Crystal & Symmetry & System & Theory & Remark & Result \\
\hline
entrance-channel complex of the gas-phase ZnCl$_{2}$ + CH$_{3}$OH → Zn(CH$_{3}$O)Cl + HCl protolysis & - & spin multiplicity 1 & PBE0-D3(BJ)//ωB97X-D3(BJ) & not checked against measurements & ΔH(298 K) relative to separated reactants -69.7 kJ/mol \\
amorphous InGaZnO_x (In/Ga/Zn molar ratio 2/1/2) & - & O atom (bonded to 2 In and 1 Zn; 3.80 Å from the defect) at interstitial H (charge -1; as a hydroxyl; nearest metals In at 2.6 Å, Zn at 2.7 Å, In at 2.7 Å, In at 2.7 Å and In at 2.8 Å) & LAK on r2SCAN geometries & such values missed their lab check; a learned potential made the glass; it may ionize in a larger cell; metals trap two of the electrons, and in HSE06 such forms are almost never as stable as charge +1; includes a lasting rearrangement of the glass; the sign means little, as η is near 1 & C_Q (e²qQ/h) of ¹⁷O -4.26 MHz \\
dissociation of adsorbed H$_{2}$ into 2 adsorbed H atoms on Ru(10$\bar{1}$5) at an EtCp coverage of 2.4 nm⁻² & - & in-plane cell area 1.69 nm² & optB88-vdW//rev-vdW-DF2 & the same calculation in rev-vdW-DF2 missed its lab check on clean surfaces' barriers & transition-state energy relative to the separately adsorbed products 0.78 eV; TS energy vs. gas-phase reactant -0.14 eV \\
bare WC(0001), ending in W & - & MoCl5 adsorbed on a full inhibitor layer of aniline (bound by aniline → C6H6N* + ½ H2; 3.4 per nm²), A = 0.88 nm² per cell & transition-state theory on optB88-vdW//r2SCAN+rVV10 & not checked against measurements; each molecule is taken to wait as the bound ion; the adsorbed precursor is ionized, so this holds only at about one per cell; with estimated vibrations & Arrhenius parameter E$_{a}$ of molecular desorption at 400 °C 2.17 eV; log10(k$_{des}$/s⁻¹) for molecular desorption at 250 °C -4.1; log10(k$_{des}$/s⁻¹) for molecular desorption at 400 °C 0.6; log10(k$_{des}$/s⁻¹) for molecular desorption at 550 °C 3.5 \\
SiC & P63mc & Ge on Si's site at the double Shockley stacking fault (6,2) on (0001), 4H polytype, Zhdanov numbers counted towards the Si face, charge 0 & r2SCAN (VASP) & - & Bader charge of Ge at the site nearest the fault plane 1.5 e; distance from Ge on the site closest to the fault plane to its nearest C neighbor 1.954 angstrom; Ge off-site displacement (site nearest the fault plane) 0.00 angstrom; Bader charge of Ge far from the fault 1.5 e; shortest Ge–C bond length far from the fault 1.955 angstrom; off-site shift Δr(Ge) at a site remote from the fault 0.00 angstrom \\
AlN(10-10), with one NH2 on each top Al and one H on each top N, after adsorbing 6.5 HF per nm² & - & surface area of 0.93 nm² per cell & HSE06//r2SCAN+rVV10 & - & E$_{VBM}$ − E$_{vac}$ for the upper half of the slab -6.46 eV; CBM of the slab's upper half vs. vacuum -0.75 eV \\
substitutional Ge at a top-layer Al site of the Al-terminated Al$_{3}$Ta(110) surface & - & - & rev-vdW-DF2 & this method missed its lab check on pure metals & reaction energy ΔE for host + Ge(s) → Ge-substituted host + Al(s) -0.06 eV; segregation energy ΔE$_{seg}$ referenced to a like site 5.3 Å beneath the surface (negative values favour this site) -0.58 eV \\
wurtzite AlN with B on 8.33% of the cation sites & - & (0001) film at +2% biaxial strain, one quasi-random Al44B4N48 cell, lowest unconstrained path found for polarization reversal in 48 formula units & LDA & not checked against measurements & polarization switching barrier 80.2 meV per formula unit \\
decomposition of chemisorbed OH into hydrogen and oxygen adatoms on Mo(110) pre-covered with 8.0 oxygen atoms per nm² & - & in-plane cell area 1.12 nm² & harmonic transition-state theory on RPBE//rev-vdW-DF2 & the layer rearranges into a higher form than its reference, and a lower one may exist & lg(k$_{fwd}$/s⁻¹) at 200 °C 1.9; lg(k$_{fwd}$/s⁻¹) at 300 °C 3.9; lg(k$_{fwd}$/s⁻¹) at 400 °C 5.3; log10 of the reverse rate constant in s⁻¹ at 300 °C, per site at unit coverages -1.6 \\
α-quartz silica & - & Ag in an interstitial position (Ag$_{i}$), total magnetic moment 0 μB for q = +1 and 1 μB for q = 0 & HISS & one charge is never the lowest (negative U) & ΔQ in the one-dimensional configuration coordinate diagram (+1/0) 11.43 amu^½ Å; ΔR$_{max}$ between charge states +1 and 0 0.91 angstrom \\
CoSb2 & Pnnm & r2SCAN structure, axes c < a < b & r2SCAN & - & average Fermi velocity 5.16 ×10⁵ m/s \\
monoclinic HZO & Pc & Zr vacancy (V$_{Zr}$), total magnetic moment 0 μB for q = -2 and 1 μB for q = -3, metastable configuration at q = -3 & HSE06 & a lower electronic state was found; one charge is never the lowest (negative U); such values missed their lab check & E(q = -2, R$_{eq}$ of q = -3) − E(q = -2, R$_{eq}$ of q = -2) 2.85 eV \\
gaseous Ga(EtCp)Me & - & name: (ethylcyclopentadienyl)(methyl)gallium & ωB97M-V without VV10//ωB97X-D3(BJ) & not checked against measurements & isotropic static electronic polarizability 19.3 Å^3 \\
amorphous In-Ga oxide (In:Ga = 1:2) & - & O atom (bonded to 2 In and 2 Ga; 3.77 Å from the defect) at interstitial H (charge +1; as a hydroxyl; nearest metals Ga at 2.4 Å, Ga at 2.4 Å, Ga at 2.7 Å, Ga at 2.8 Å and Ga at 3.0 Å) & r2SCAN & not checked against measurements; a learned potential made the glass; includes a lasting rearrangement of the glass; without the cell's charged background, about 0.2 eV higher per unit of positive charge; with the core hole its sign may differ & initial-state O 1s core-level binding energy shift relative to the O average in the defect-free film -0.29 eV; initial-state O 1s core-level binding energy shift relative to the same atom in the defect-free structure -0.43 eV \\
gas-phase TS for protolytic formation of SiH$_{2}$ClOCHO from SiH$_{2}$Cl$_{2}$ and HCOOH with release of HCl & - & along the singlet reaction coordinate & ωB97X-D3(BJ) & - & distance between the H and Cl atoms of the bond being made 1.96 angstrom; Mayer bond order between the bond-forming H and Cl atoms 0.21 \\
isolated neutral C–Nb atom pair & - & zero of energy at infinitely separated atoms, lowest electronic state obtained & scalar-relativistic Hartree-Fock & not checked against measurements & potential energy of interaction with the atoms 0.4 Å apart 996.7 eV; potential energy of interaction with the atoms 0.45 Å apart 721.7 eV; potential energy of interaction with the atoms 0.5 Å apart 536.2 eV; potential energy of interaction with the atoms 0.6 Å apart 311.6 eV; potential energy of interaction with the atoms 0.7 Å apart 184.2 eV; potential energy of interaction with the atoms 0.8 Å apart 108.2 eV \\
beta-silicon nitride & P6$_{3}$/m & substitutional C on the Si site complexed with H in an interstitial position (C$_{Si}$–H$_{i}$), total magnetic moment 1 μB for q = -2 and 0 μB for q = -3, metastable configuration at q = -3 & HSE06 & it has rearranged away from the named sites; one charge is never the lowest (negative U); such barriers missed their lab check, and real ones can be far lower & electron capture barrier E$_{b}$ (classical, CCD, initial charge state q = -2) 0.04 eV; Marcus barrier for conduction-band electron capture by the -2 charge state 0.02 eV; Marcus barrier height for hole trapping at the defect with charge -3 0.85 eV \\
dissociation of adsorbed SiIOC(CH$_{3}$)(CHC(CH$_{3}$)(O)) into adsorbed SiOC(CH$_{3}$)(CHC(CH$_{3}$)(O)) and an adsorbed I atom on the Si-terminated (111) surface of NiSi$_{2}$ & - & - & harmonic transition-state theory on rev-vdW-DF2 & this method missed its lab check on barriers; close to its periodic image, so may depend on the cell's size & lg(k$_{fwd}$/s⁻¹) at 200 °C 9.7; lg(k$_{fwd}$/s⁻¹) at 300 °C 10.2; lg(k$_{fwd}$/s⁻¹) at 400 °C 10.5; log10 of the reverse rate constant in s⁻¹ at 300 °C, per site at unit coverages 9.5 \\
vacant O site in low-density amorphous InGaZnO$_{4}$ (mass density 4.75 g/cm³) & - & mean over 4 sites with 1 In + 1 Ga + 1 Zn around the O site, Fermi level at the conduction band minimum, against ½O2 & HSE06 & a learned potential made the glass; not checked against measurements & formation energy in charge state 0 3.41 eV \\
Gd-substituted wurtzite AlN (8.33% cation-site substitution) & - & (0001)-oriented film at -3% biaxial strain, single Al$_{44}$Gd$_{4}$N$_{48}$ special quasirandom structure & r2SCAN & the same calculation in r2SCAN+rVV10 missed its lab check & ε$_{∞}$,⊥ 4.47; electronic dielectric constant along [0001] 4.69 \\
gaseous SiCl2(OH)2 & - & name: dichlorodihydroxysilane & ωB97X-D3(BJ) & - & Si(center)–Cl(ligand) distance 2.039 angstrom; Si(center)–O(ligand) distance 1.617 angstrom; chlorine–silicon–chlorine angle 106 degrees; smallest chlorine–silicon–oxygen angle 110 degrees; widest angle at silicon between Si–Cl and Si–O bonds 112 degrees; oxygen–silicon–oxygen angle 106 degrees \\
single gold atom on free-standing graphene with a C monovacancy under a 4% biaxial tensile strain & - & at the top of the penetration barrier & r2SCAN+rVV10 & - & magnitude of z relative to the sheet midplane 0.00 angstrom; Bader charge on the Au atom 0.43 e; Hirshfeld-partitioned spin magnetization on Au 0.17 Bohr magnetons; M$_{tot}$ 1 Bohr magnetons; distance of closest approach between Au and C atoms 1.88 angstrom; structural deformation energy of the sheet 1.56 eV \\
isolated neutral Cr–Rb atom pair & - & lowest-energy state found, μ > 0 for Rb(δ+) polarity & scalar-relativistic r2SCAN & - & electric dipole moment μ(r = 0.6 Å) 2.64 D; electric dipole moment μ(r = 0.7 Å) 2.10 D; electric dipole moment μ(r = 0.8 Å) 0.97 D; electric dipole moment μ(r = 0.9 Å) 0.43 D; electric dipole moment μ(r = 1 Å) 0.28 D; electric dipole moment μ(r = 1.1 Å) -0.32 D \\
Si$_{36}$N$_{22}$C$_{28}$H$_{54}$ model of a-SiCN:H at 39 at% H & - & reaction Si-N + NH3 → Si-NH2 + H-N of one molecule with one Si-N bond, at one 1.72 Å bond picked as typical, with the attacked Si bonded to 2 N and 2 C, and the leaving N to 3 Si at angles of 113° and 121° to the bond, with the molecule beside it, before it reacts & r2SCAN+rVV10 & the glass is a bond-switching model & leaving-group distance d(Si–N_lg) at the attacked Si 1.73 angstrom; internuclear distance r between the attacked silicon and the nitrogen of the attacking molecule 4.88 angstrom; N(molecule)–H(transferred) distance 1.02 angstrom; distance between the leaving N and the transferred H 4.29 angstrom \\